Calculated properties

| Formula | Symmetry | System | Functional | Remark | ΔE_sub [eV] |
|---|---|---|---|---|---|
| Mg5Zn2O7 | C2/m | Al substituting for Zn, 1 in 6 | PET-OMat-S+D3(BJ) (machine-learned potential) | - | -1.5 |
| ZnTe | F-43m | Se substituting for Te, 1 in 16 | r²SCAN | - | -0.4 |
| LaMg4Si3 | P4/mmm | Ge_{Si} (8-fold site), 1 in 12 | PBE+D3(BJ) | doubtful: it includes the strain energy of another functional's geometry | -0.4 |
| WMoSeTe3 | P3m1 | Bi substituting for Se, 1 in 4 | rev-vdW-DF2 | doubtful | 2.2 |
| SrIr2 | Fd-3m | Ni substituting for Ir, 1 in 16 | GGA-PBE | - | 0.1 |
| GaAl4As5 | R3m | S_{As} (site 2 of 5), 1 in 15 | r²SCAN | doubtful: it includes the strain energy of another functional's geometry | 0.5 |
| hexagonal tungsten monocarbide | P-6m2 | B_{C}, under -3% of biaxial strain in the (0001) plane, 1 in 18 | LDA | doubtful: it includes the strain energy of another functional's geometry | 0.9 |
| boron monophosphide | P3m1 | C_{P} (site 1 of 2), 1 in 18 | rev-vdW-DF2 | - | 1.4 |
| HfSTe | P3m1 | Cl_{S}, 1 in 9 | optB88-vdW | - | 0.4 |
| NbSiC2 | P3m1 | P_{C} (next to 3 Si), 1 in 16 | GGA-PBE | - | -0.3 |
| WNbO4 | P-6m2 | Al_{Nb}, 1 in 4 | r²SCAN | doubtful: it includes the strain energy of another functional's geometry | 0.6 |
| titania | I4_1/amd | Al_{Ti}, under +2.4% of biaxial strain in the (001) plane, 1 in 8 | GGA-PBEsol | - | 3.2 |